| Compound | System | Functional | Result |
|---|---|---|---|
| isolated neutral In–Sn atom pair | most stable electronic state found within the spin-unrestricted approach | scalar-relativistic r²SCAN | mean-square total spin ⟨S²⟩ at a distance of 0.8 Å 0.76; mean-square total spin ⟨S²⟩ at a distance of 0.9 Å 0.75; mean-square total spin ⟨S²⟩ at a distance of 1 Å 0.76; mean-square total spin ⟨S²⟩ at a distance of 1.1 Å 0.76; mean-square total spin ⟨S²⟩ at a distance of 1.2 Å 0.76; mean-square total spin ⟨S²⟩ at a distance of 1.3 Å 0.76 |
| isolated neutral K–Ba atom pair | most stable electronic state found within the spin-unrestricted approach | scalar-relativistic r²SCAN | mean-square total spin ⟨S²⟩ at a distance of 2 Å 0.92; mean-square total spin ⟨S²⟩ at a distance of 2.2 Å 0.97; mean-square total spin ⟨S²⟩ at a distance of 2.4 Å 0.99; mean-square total spin ⟨S²⟩ at a distance of 2.6 Å 1.01; mean-square total spin ⟨S²⟩ at a distance of 2.8 Å 1.02; mean-square total spin ⟨S²⟩ at a distance of 3 Å 1.02 |